Computed values

| Crystal | Symmetry | Theory | Calculated electronic band gap [eV] |
|---|---|---|---|
| cubic SnTe2 | No. 205 | HLE17 | 0.25 |